Computed values

[MVS] rock-salt strontium oxide: conduction-band effective mass = 0.51 m₀; vs experimental value: electron mass = 0.77 m_e (polaron, Hall mobility)
[PET-MAD-S 1.6 (machine-learned potential)] IrPtAl2 in P-3m1, no. 164, superlattice period 3 + 3: volume = 14.0 A^3/atom
[MACE-MPA-0 (machine-learned potential)] ordered CoNiSn0.5Si0.5 in Pmc2_1, no. 26, superlattice period 1 + 1: VRH shear modulus G = 58.21 GPa, E_Hill = 156.4 GPa, frequency of the highest optical mode at Γ in the computed cell = 344.4 cm-1, Poisson's ratio from the Hill-averaged bulk and shear moduli = 0.343, polycrystalline longitudinal elastic wave velocity vl = 5.331 km/s, transverse sound velocity vt of the polycrystalline aggregate = 2.605 km/s
[DFT-r2SCAN] NbPt2 in Immm, no. 71: near-Fermi-level density of states (DOS, window half-width ≈ 0.4 eV) = 0.534 states/eV per atom
[LDA+SOC] USbSe in P4/nmm, no. 129: near-Fermi-level density of states (DOS, window half-width ≈ 0.4 eV) = 1.883 states/eV per atom, maximum local spin moment = 1.638 μB, largest magnitude of the atomic orbital moment μL = 2.046 μB; vs experimental value: ordered moment = 1.5 μB (ZrSiS type, for U)
[PET-OMat-S (machine-learned potential)] MoWIrPt5 in Cm, no. 8, superlattice period 2 + 2: volume = 15.4 A^3/atom
[EAM (force field)] TaTiCo6 in P4/nmm, no. 129, superlattice period 2 + 2: volume = 12.5 A^3/atom
[DFT-r2SCAN] Cd3Hg3S4Se2 in P1, 1 + 1 superlattice: hole effective mass (harmonic mean over directions) = 0.117 m₀, median optical excitation energy = 3.969 eV